DFT results

At the r²SCAN+rVV10 level, Rb3As2Br9 (space group P-3m1) shows a cell volume per atom of 32.2 Å^3/atom. According to r2SCAN, LiTiTa3N5 (space group C2/m) has a cell volume per atom of 10.1 Å^3/atom. According to HSE06, as a correction to r²SCAN+rVV10, a (010) slab of PbF$_{3}$ (space group P2$_{1}$/m, #11) has a HSE06-calculated ionization energy (IE) of 9.40 eV and an electron affinity χ of the lowest-energy surface calculated with HSE06 of 6.02 eV. At the DD-r²SCANH with spin-orbit coupling level, ZnB2O4 (space group I-4) shows an E$_{g}$^dir − E$_{g}$ (DD-r2SCANH) of 0.35 eV. According to r2SCAN, YFeGe$_{2}$ (space group P2$_{1}$/m, #11) has a heat of formation of -0.47 eV/atom. At the G₀W₀@r²SCAN, with the vacuum from r²SCAN level, the (001) surface of Sr2SiO4 (space group Pnma) (remark: from the mean of two faces 0.4 eV apart; about 1.9 eV more on a face of like energy) shows a G0W0 ionization potential of the most stable surface of 6.29 eV and a G0W0 electron affinity of the most stable surface of -0.09 eV. At the r²SCAN+rVV10 level, Ba2Cu (space group P63/mmc) shows a highest magnetic moment on any atom of 0.05 μB, a μ_0M_s of 0.04 T and a magnitude of the spin polarization at the Fermi level of 5 %. At the r²SCAN+rVV10 level, a (102) slab of Sr$_{5}$TaSbN$_{4}$ (space group P4/nmm, #129) shows an ionization potential of 2.42 eV. According to r2SCAN, Hf$_{3}$PdAl$_{2}$ (space group Fd-3m, #227) has a crystallographic density D$_{x}$ of 10.52 g/cc, an energy above the lowest-energy combination of other phases of 15 meV per atom, a cohesive energy of the solid of 5.62 eV/atom and a density of states at the Fermi level of 0.95 per eV per atom. According to HSE06, ZnGa$_{2}$SnAs$_{4}$ (space group I-4, #82) has a theoretical minimum vertical gap between the valence and conduction bands of 0.95 eV. According to r2SCAN, a (110) slab of Nb$_{3}$Co$_{3}$CuInSn$_{2}$ (space group Imm2, #44) (treated as non-magnetic) has a surface energy of 2.04 J m⁻². According to r2SCAN, the (11-21) surface of TiCoGe (space group P-62m) has a surface energy of 1.83 J m⁻². At the r2SCAN level, Ba$_{2}$Ge$_{4}$MoSi$_{3}$O$_{18}$ (space group Pm, #6) shows a theoretical minimum vertical gap between the valence and conduction bands of 1.57 eV. At the r2SCAN level, Cs$_{3}$ScAs$_{2}$ (space group Ibam, #72) shows a crystallographic density D$_{x}$ of 4.01 g/cc, an energy above the lowest-energy combination of other phases of -28 meV per atom and a cohesive energy of the solid of 2.82 eV/atom. At the r2SCAN level, CaTbFeCoSi4 (space group P21/m) shows a cell volume per atom of 16.5 Å^3/atom. According to r²SCAN+rVV10, IrPS (space group Pca2$_{1}$, #29) has a heat of formation of -0.90 eV/atom.